First-principles data

Formula & Symmetry & System & Functional & Remark & Result \\
\hline
orthorhombic FeLa2As4 & Fmm2 & - & r²SCAN & - & net magnetization 0.00 Bohr magnetons per atom \\
monoclinic Be3MgSiC3 & P21/m & compare: mixture & LDA & - & V_0 (LDA) 8.21 Å³/atom; E_f (LDA) -0.183 eV/atom \\
tetragonal Li2RbSbS4 & I-42m & - & r²SCAN & - & incompressibility 27 GPa; G-modulus 14 GPa; Young's modulus E 36 GPa \\
Cu2Be & I4/mcm & - & r²SCAN & - & E_f -0.04 eV/atom \\
pyrite-type MnSe2 & - & - & r²SCAN & - & ρ_calc 5.38 g/cm^3; crystal binding energy relative to isolated atoms 3.39 eV/atom \\
orthorhombic Ir5VScB3 & Cmmm & - & PBE & - & calculated energy gap 0.00 eV \\
K2Zn3InAs4 & Cm & - & r²SCAN+rVV10 & - & E_f -0.45 eV/atom \\
NiMnSc2O6 & P21/c & - & r²SCAN+U+rVV10 & the magnetic order is undecided & highest magnetic moment on any atom 2.64 μB; spontaneous magnetization 0.60 T; energy of the lowest non-ferromagnetic order relative to the ferromagnetic state 0.0 meV per magnetic atom \\
tetragonal SnMgEr & I4/mmm & - & PBE & 4f moments left out & net magnetization 0.00 Bohr magnetons per atom \\
cubic HgCsI3 & P4332 & - & PBE & - & ρ_calc 2.25 g/cm^3; formation energy with respect to competing phases 35 meV atom⁻¹; crystal binding energy relative to isolated atoms 1.78 eV/atom \\
tetragonal Bi2HoO4I & P4/mmm & - & PBE & - & G-modulus 36 GPa; Young's modulus E 92 GPa \\
cubic Ir6Sc2B & Fm-3m & - & r²SCAN & - & V/N 14.3 Å³/atom \\